InB3N4 [P-4m2] by mBEEF → hole effective mass (harmonic mean over directions) 0.747 m₀